- the gas-phase reaction Li(Me-amd) → Li + Me-amd, Me-amd: N,N'-dimethylacetamidinato: a collision-limit estimate on CCSD(T)//PBE0-D3(BJ) (remark: not checked against measurements; the program warned about an electronic state) log10 of the upper-bound first-order rate constant (s⁻¹) in the high-pressure limit at 200 °C -24.2, log10 of the upper-bound first-order rate constant (s⁻¹) in the high-pressure limit at 300 °C -17.1, log10 of the upper-bound first-order rate constant (s⁻¹) in the high-pressure limit at 400 °C -12.1
- a-In–Ga–Zn–O with cation ratio In:Ga:Zn = 1:3:6, Zn atom (with a share of the trapped electrons; neighbours O at 1.94, 1.96 and 2.09 Å; nearest metal Ga at 2.43 Å; 4.21 Å from the defect) at interstitial H (charge -1; as a hydroxyl; nearest metals Ga at 2.5 Å, Zn at 2.5 Å, In at 3.0 Å, In at 3.0 Å and Ga at 3.0 Å): r²SCAN (remark: not checked against measurements; a learned potential made the glass; it may ionize in a larger cell; metals trap two of the electrons, and in HSE06 such forms are almost never as stable as charge +1; without the cell's charged background, about 0.2 eV higher per unit of positive charge; with the core hole its sign may differ) initial-state chemical shift of the Zn 1s binding energy from its mean in the defect-free film 0.20 eV, initial-state Zn 1s core-level binding energy shift relative to the same atom in the defect-free structure -0.25 eV
- ordered In0.5Ga0.5As, primary knock-on gallium atom, CuAu-ordered zinc blende structure, bonded to 4 As, 144-atom cell at 0 K, kicked about 3° off [-1-1-1], 68° from pointing at a bonded neighbour, on a line that passes 2.2 Å from the In atom 3.5 Å ahead: r2SCAN molecular dynamics (remark: not checked against measurements; from the kinematics of one head-on collision with a free atom) minimum incident H ion energy to transfer the threshold displacement energy (any surviving defect) 129 eV, minimum incident He ion energy to transfer the threshold displacement energy (any surviving defect) 35.3 eV, minimum incident B ion energy to transfer the threshold displacement energy (any surviving defect) 15.6 eV, minimum incident F ion energy to transfer the threshold displacement energy (any surviving defect) 10.8 eV, minimum incident Ar ion energy to transfer the threshold displacement energy (any surviving defect) 7.82 eV, minimum incident As ion energy to transfer the threshold displacement energy (any surviving defect) 7.25 eV
- clean Ru(0001), band of the skeletal bend at C bonded to O and W (mixed with the skeletal bend at W bonded to four C and four Ru; the lower in wavenumber of 2 such; 2 modes per cell) at the reacting site after the step W(CO)5* → W(CO)4* + CO* (earlier: W(CO)6 dissociates at its bond to CO), 1.0 nm² cell: GGA-PBEsol (remark: such values missed their lab check in r2SCAN+rVV10; the product may have lower forms) intensity-weighted band centre (harmonic) 375 cm-1
- the reaction IrCl(CO)3* + H* → Ir(CO)3* + HCl* on Al/Ir-terminated IrAl(110) precovered with 7.8 H per nm², 1.02 nm² cell: harmonic transition-state theory on RPBE//rev-vdW-DF2 (remark: a bond is so stretched that an adsorbate may be little more than its pieces; an adsorbed state may be short-lived; the layer rearranges into a higher form than its reference, and a lower one may exist; may be too fast, as any rise to the separated fragments isn't counted) lg(kf/s⁻¹) at 200 °C, site-normalised, unit coverages 1.0, lg(kf/s⁻¹) at 300 °C, site-normalised, unit coverages 3.1, lg(kf/s⁻¹) at 400 °C, site-normalised, unit coverages 4.5
- InP, vacancy–O complex (V(In)–O(P)), charge -1, spin 1/2, about Cs symmetry, nucleus: P with 3 In at 2.55 Å, with the most spin: PBEsol on HSE06 geometries net spin within the atom's Voronoi cell 0.575 electrons
- Ni(tmeda)Cl2* + AlH(CH3)2* → Ni(tmeda)Cl* + AlH(CH3)2Cl* on NiAl(100) (Al-terminated), tmeda: tetramethylethylenediamine: harmonic transition-state theory on optB88-vdW//rev-vdW-DF2 (remark: the same calculation in rev-vdW-DF2 missed its lab check on barriers; the barrier may be far too high, as the path may not begin at the reactant's lowest pose; only an estimate, as no saddle converged) lg(kf/s⁻¹) at 200 °C, site-normalised, unit coverages 8.9, lg(kf/s⁻¹) at 300 °C, site-normalised, unit coverages 9.4, lg(kf/s⁻¹) at 400 °C, site-normalised, unit coverages 9.8
- clean Mo(110), band of the C-O stretch of O bonded to C and two Mo (the 3rd highest in wavenumber of 3 such; one mode per cell) at the reacting site after the step Ru(dmbd)(CO)3 → Ru(dmbd)(CO)2* + CO* (dmbd = 2,3-dimethylbutadiene), 1.1 nm² cell: rev-vdW-DF2 (remark: not checked against measurements; the product may have lower forms) IR intensity per cell with the field normal to the surface 2.9 km/mol